Calculated properties

Compound & Symmetry & System & Theory & Remark & Result \\
\hline
dissociative step Si2Cl6* → 2 SiCl3* on the Si-terminated NiSi2(111) slab precovered to 15.6 Si nm⁻² & - & 1.15 nm² cell & harmonic transition-state theory on optB88-vdW//rev-vdW-DF2 & the same calculation in rev-vdW-DF2 missed its lab check on clean surfaces' barriers; a lower path, on which other bonds change too, may exist; only an estimate, as no saddle converged; may be too fast, as any rise to the separated fragments isn't counted; further bonds break past the saddle & lg(k_fwd/s⁻¹) at 200 °C -7.2; lg(k_fwd/s⁻¹) at 300 °C -3.4; lg(k_fwd/s⁻¹) at 400 °C -0.6; log10 of the reaction probability per gas-surface collision at 300 °C -15.5 \\
Ga2O3 in the amorphous phase & - & O atom (neighbours Ga at 1.84 Å (which has 4 O), Ga at 1.91 Å (4 O), Ga at 2.01 Å (3 O); 2.95 Å from the defect) at an O vacancy (charge 0; the missing O was bonded to 3 Ga; nearest metals Ga at 1.4 Å, Ga at 1.5 Å, Ga at 2.3 Å, Ga at 3.3 Å and Ga at 3.3 Å), 1 eV broadening, energy scale calibrated to ZnO's measured peak & r²SCAN with half a core hole & such values missed their lab check; a learned potential made the glass & oxygen K-edge XAS onset (0.25 Mb cross-section threshold) 532.83 eV; O K-edge XAS centroid (528–548 eV) 538.85 eV; O K-edge XAS peak position (1st of 3 peaks) 536.0 eV; E_peak (O K-edge XAS, 2nd of 3 peaks) 538.1 eV; energy of the 3rd of 3 peaks in the O K-edge XAS spectrum 540.4 eV \\
SiCl(CH3)3 + PH3 → CH3SiCl(CH3)PH2 + CH4 (gas-phase protonolysis) & - & - & PW6B95-D3(BJ)//ωB97X-D3(BJ) & the same calculation in ωB97M-V missed its lab check on activation energies & H(TS) − H(separated reactants) at 298 K on the singlet (S = 0) surface 262.2 kJ/mol \\
MoN & Pnma & Ga migration by the vacancy mechanism, on Mo's site, paired with a vacancy of Mo, axes b < c < a & PBEsol on r²SCAN geometries & not checked against measurements; the perfect host can distort, which makes this less sure; a structure wasn't relaxed in its final electronic state & solute–vacancy binding energy (positive = attractive) 0.60 eV \\
ordered inverse spinel SnZn2O4 & P4_122, no. 91 & Pt dopant on a Sn site (Pt_Sn) & DD-RSH-CAM & the carriers may be the host's own; a charge may not be stable & emission FWHM at 300 K for electron capture in charge state +1 0.66 eV \\
m-HfO2 & - & Si dopant on a Hf site next to a Si dopant on a Hf site (Si_Hf–Si_Hf), charge +1, C1 symmetry, atom: the defect's Si with the shorter distance to its nearest O, with 4 O as neighbours & r2SCAN & - & on-site force constant along the stiffest axis (all other atoms fixed) 40.9 eV/Å²; on-site force constant along the intermediate principal axis (all other atoms fixed) 40.0 eV/Å²; minimum principal value of the onsite force-constant tensor Φii (all other atoms clamped) 27.4 eV/Å² \\
HfF4(100) surface with one added formula unit of HfF4 & - & reaction Hf(Me2amd)3* + F* → HfF(Me2amd)3(g) (Me2amd = N,N'-dimethylacetamidinate) at the added Hf atom (originally bonded to 6 F), 1.52 nm² cell & HSE06-D3(BJ)//r²SCAN+rVV10 & not checked against measurements; a state may be metastable & etch product desorption energy 3.40 eV \\
hexagonal La2O3 & - & interstitial H next to interstitial O (H_i–O_i), charge -1, at a 6-fold site of O, C2h symmetry, local vibrational mode: the highest of 5, a bend or wag of H across its bonds to O and O & r2SCAN & the structure may be metastable in r2SCAN & harmonic wavenumber 1283 cm^-1; harmonic vibrational frequency (70-site supercell, single k-point) 1276 cm^-1; harmonic frequency with the defect's H replaced by D 924 cm^-1 \\
diamond-cubic Ge & Fd-3m & P on Ge's site next to S on Ge's site, at the measured lattice, charge +1, C3v symmetry, local vibrational mode: the 2nd highest of 2, 2-fold degenerate & HSE06 & - & harmonic vibrational frequency (64-site supercell, single k-point) 318 cm^-1 \\
H-terminated Si(110) (one H per top-layer Si atom) & - & Ru atom (in HO4Ru; bonded to H and 4 O, and to 2 Si of the surface) of reacted RuO4 (split into HO3Ru (with H from the slab, on Si) and O (on Si)), coverage 0.80 per nm² & r²SCAN ΔSCF on r²SCAN+rVV10 geometries & its lab check passed, but had no case like this; its calibration, in a metal, may not carry over; other products may be lower; less sure for a transition metal in a compound & Ru 3d5/2 binding energy (referenced to the vacuum level of the adsorbate-free surface, calibrated to one measured line) 285.40 eV \\
RhH(PF3)4* → Rh(PF3)4* + H* on Rh(111) precovered with 5.7 NH/nm² & - & 1.57 nm² cell & r²SCAN+rVV10//rev-vdW-DF2 & the same calculation in rev-vdW-DF2 missed its lab check on clean surfaces' barriers; any barrier to entering the layer is left out; the slab's lower magnetic state isn't used & transition-state energy relative to the gas-phase reactant -1.96 eV \\
monoclinic ZrO2 & P2_1/c, no. 14 & Y dopant on a Zr site next to an Y dopant on a Zr site (Y_Zr–Y_Zr), charge -1, spin 1/2, about C1 symmetry, nucleus: O with 2 Zr at 2.00 to 2.14 Å and 1 Y at 2.18 Å, 2.87 Å from the atom with the most spin & r²SCAN on HSE06 geometries & this charge is never the stable one & CQ(¹⁷O) -1.31 MHz; local spin population from Voronoi analysis 0.049 electrons \\
alpha-GeSe & Pnma & Er on Ge's site, with the pure elements as reservoirs & r²SCAN+rVV10 with HSE06 band edges & the guest's 4f shell is frozen; not checked against measurements & formation energy (EF = Eg/2) -3.53 eV; defect charge state q (EF at midgap) 1 e \\
zinc-blende BN & - & K dopant on a B site (K_B), in the growth that favours it most, with chemical potentials relative to the elements of 0 eV for K and -1.6 eV for B & r²SCAN with HSE06 band edges & not converged with the cell's size; not checked against measurements & E_form at the VBM (q = +2) 12.67 eV; E_form at the VBM (q = +1) 13.72 eV; E_form at the VBM (q = 0) 15.63 eV; E_form at the VBM (q = -2) 21.37 eV \\
transition state of the gas-phase abstraction Rh(EtCp)(cod) + CH3 → Rh(cyclo[C(CHCH3)CHCHCHCH])(cod) + CH4 & - & doublet path; cod: 1,5-cyclooctadiene & ωB97X-D3(BJ) & - & unsigned imaginary frequency νi 1662 cm^-1; Hirshfeld group charge Q of the atoms originating from the first reactant 0.02 e; spin density summed over the first reactant's atoms 0.46 \\
α-quartz SiO2 & P3221 & C on Si's site next to interstitial F, net spin 1 μB at charge -2 and 0 μB at charge -3 & r2SCAN & it has rearranged away from the named sites; the pair isn't bound at some charges; an unsure charge correction; from an extrapolated curve; such values missed their lab check & lattice relaxation energy in charge state -3, starting from the relaxed structure of charge state -2 3.28 eV \\
the aqueous cleavage of the Al-O bond of AlF2(H2O)-OAl(OH)2(H2O) (a cluster model of Al2O3) by H3PO4 & - & 3 further explicit waters, etchant at 1 mol/L, a path on which the metal first binds the new group & r²SCAN-D4/SMD//B3LYP-D4 & this method missed its lab check; includes the metal's uptake of water; the metal may hold too few waters; forms with a further bridge, which can be much lower, were left out & reactant-complex free energy at 25 °C, referenced to the free reactants -59.5 kJ/mol; Gibbs energy of activation Δ‡G for TS1 measured from the isolated reactants (formation of the Al-O bond, 25 °C) -28.7 kJ/mol; free energy at 25 °C of the intermediate with the bond unbroken and a new non-aqua ligand on the metal centre, relative to the isolated reactants -67.0 kJ/mol; Gibbs energy at 25 °C of the second transition state, where the aluminum–oxygen bond breaks, referenced to infinitely separated reactants -28.6 kJ/mol; Gibbs free energy of the product complex relative to the separated reactants at 25 °C -62.6 kJ/mol \\
zircon-type HfSiO4 & - & La dopant on a Hf site next to a P dopant on a Si site (La_Hf–P_Si), charge -1, spin 1/2, about C1 symmetry, nucleus: La with 8 O at 2.31 to 2.49 Å, part of the defect, 3.84 Å from the atom with the most spin & HSE06 & this charge is never the stable one; the isotropic part lacks core polarization & smallest-magnitude principal value of the ¹³⁹La hyperfine tensor 2.99 MHz; intermediate-magnitude principal value of the ¹³⁹La hyperfine tensor 3.02 MHz; largest-magnitude principal value of the ¹³⁹La hyperfine tensor 4.20 MHz \\
amorphous Al2O3 on amorphous SiO2 & - & Si atom (bonded to 3 O at 1.60 to 1.62 Å and 1 Si at 2.37 Å; 1.3 Å from the defect's centre; 4.1 Å into the amorphous SiO2 from the interface) at an O vacancy (charge 0; 3.1 Å into the amorphous SiO2 from the interface) in a stack & r²SCAN ΔSCF on HSE06 geometries & atoms' shifts narrowly missed their lab check; one small model of the interface; the frozen core made Si's shifts 12% too large in test molecules & defect-induced shift in the Si 2p binding energy of the same atom -0.62 eV \\
θ-Al2O3 & - & vacancy on the Al sublattice next to interstitial H (V_Al–H_i), charge -1, spin 1/2, on the Al site with 4 O at a mean 1.77 Å, about Cs symmetry, nucleus: O with 2 Al at 1.89 to 1.90 Å, with the most spin & PBEsol on HSE06 geometries & - & isotropic hyperfine interaction with the oxygen-17 nucleus -30.6 MHz; ¹⁷O dipolar hyperfine coupling T (A∥ = a_iso + 2T) -107 MHz; CQ(¹⁷O) -11.8 MHz; local spin population from Voronoi analysis 0.723 electrons \\
In-Ga-Zn oxide (amorphous, 2:3:1 metal atomic ratio) & - & Zn atom (bonded to 4 O; 2.89 Å from the defect) at interstitial H (charge -1; as H on metal; nearest metals Zn at 1.7 Å, Ga at 2.0 Å, In at 2.2 Å, In at 2.3 Å and Zn at 2.9 Å) & LAK on r²SCAN geometries & such values missed their lab check; a learned potential made the glass; usually not the lowest form at this charge & ⁶⁷Zn quadrupole coupling C_Q (eQV_zz/h) 22.6 MHz \\
a-InGaZnO4 (cooling rate 270 K/ps) & - & Zn atom (bonded to 4 O; to 3 O without the defect; 3.43 Å from the defect) at an O vacancy with one H 4.0 Å away (charge -1; as H on metal; the missing O was bonded to 2 In and 1 Ga; the metals nearest to the vacant site are Zn at 1.7 Å, In at 2.0 Å, In at 2.5 Å, Zn at 3.0 Å and Ga at 3.5 Å) & LAK on r²SCAN geometries & such values missed their lab check; a learned potential made the glass; it may ionize in a larger cell; metals trap two of the electrons, and in HSE06 such forms are almost never as stable as charge +1 & ⁶⁷Zn quadrupole coupling C_Q (eQV_zz/h) -24.4 MHz \\
W(NH2)F5 + NH3 → W(NH2)2F4 + HF (gas-phase protonolysis) & - & - & ωB97M-V//ωB97X-D3(BJ) & this method missed its lab check on transition metals' reaction enthalpies & enthalpy of reaction at 298 K 42.0 kJ/mol; ΔG of reaction at 100 °C and 1 bar 45.4 kJ/mol; ΔG of reaction at 200 °C and 1 bar 46.0 kJ/mol; ΔG of reaction at 300 °C and 1 bar 46.3 kJ/mol; ΔG of reaction at 400 °C and 1 bar 46.5 kJ/mol \\
TiCl4 adsorbate on gamma-TiAl(110) (Al termination) precovered with H at 8.8 nm⁻² & - & 1.37 nm² cell & r²SCAN+rVV10//rev-vdW-DF2 & the same calculation in rev-vdW-DF2 missed its lab check on clean surfaces; the energy of spin polarization is rev-vdW-DF2's; the slab's lower magnetic state isn't used & adsorption energy ΔE_ads (exothermic negative) -2.58 eV; ΔE_ads relative to the clean surface (positive = weaker adsorption) 0.05 eV \\
added Ni atom in a-Ta2O5 & - & charge +2, mean over cells' lowest sites & r2SCAN & a learned potential made the glass & Ni Bader charge 1.35 e; spin moment of the whole cell (N↑ − N↓) 2 Bohr magnetons \\
CoFe & Pm-3m & in tension along [110], other stresses relaxed & PBEsol & not checked against measurements; in PBEsol an instability sets in before the peak & engineering strain corresponding to the ideal tensile strength 25 % \\
tetragonal SrTiO3(001) with SrO termination, initially bare, after uptake of 5.0 HF/nm² & - & 1.21 nm² cell & r²SCAN+rVV10 & a rebuilt layer, which a real surface needn't reach & number of broken back bonds per cell 7 \\
wurtzite BeO & - & interstitial H (H_i), net spin 1 μB at charge 0 and 0 μB at charge -1 & DD-r²SCAN & one charge is never the lowest (negative U); such values missed their lab check & emission FWHM at 0 K for electron capture in charge state 0 1.15 eV; luminescence band width at 0 K for capture of a hole by the defect with charge -1 1.15 eV \\
In-Ga-Zn oxide (amorphous, 1:4:1 metal atomic ratio) & - & Ga atom (bonded to 5 O at 1.87 to 1.95 Å), defect-free, quenched sample 4 & r2SCAN & such values missed their lab check; a learned potential made the glass & ⁷¹Ga C_Q 23.3 MHz; ηQ 0.27 \\
initially bare TiN(100), after adding 8.4 Cl per nm² & - & one impact of a neutral 50 eV Ar atom, incident along the normal, aimed at a point 0.1 Å from the highest atom, which is Cl, on a line that passes 0.10 Å from Cl 2.2 Å above the top and 0.10 Å from Ti at the top, slab at 0 K, depths below the host's highest atom, negative above it & r²SCAN molecular dynamics & one trajectory, not a mean & kinetic energy (KE) of the substrate atoms at a simulation time of 0.8 fs 0.00 eV; kinetic energy (KE) of the substrate atoms at a simulation time of 5 fs 0.00 eV; kinetic energy (KE) of the substrate atoms at a simulation time of 9.2 fs 0.01 eV; kinetic energy (KE) of the substrate atoms at a simulation time of 13.5 fs 0.38 eV; kinetic energy (KE) of the substrate atoms at a simulation time of 18.7 fs 9.86 eV; kinetic energy (KE) of the substrate atoms at a simulation time of 20 fs 16.81 eV \\
ferroelectric orthorhombic (Pca2_1) Hf0.5Zr0.5O2(001) sandwiched between RuAl(110) electrodes under short-circuit conditions & - & 8 cation planes thick, ordered alloy, CsCl-type RuAl strained to fit the film, abrupt single-domain model, polarization counted from cubic fluorite, with 1 O added for each outermost cation at its top interface, polarized toward the top interface & r²SCAN+rVV10 & the same calculation in HSE06 missed its lab check & conduction-band offset from the electrode Fermi level (P away from the interface) 1.62 eV; EC − EF at the interface that the polarisation points towards 1.53 eV; Φp (P pointing away from the interface) 3.00 eV; hole Schottky barrier height with polarization pointing toward the interface 3.08 eV \\
amorphous oxide of Ga and Zn in the atomic ratio 1:1 & - & Ga atom (with a share of the trapped electrons; neighbours O at 1.87, 1.92 and 2.12 Å; nearest metal Ga at 2.59 Å; 4.32 Å from the defect) at interstitial H (charge -1; as a hydroxyl; nearest metals Zn at 2.2 Å, Zn at 2.4 Å, Ga at 2.5 Å, Ga at 3.0 Å and Ga at 3.0 Å) & r2SCAN & such values missed their lab check; a learned potential made the glass; metals trap two of the electrons; includes a lasting rearrangement of the glass & ⁷¹Ga C_Q -33.5 MHz; ηQ 0.88 \\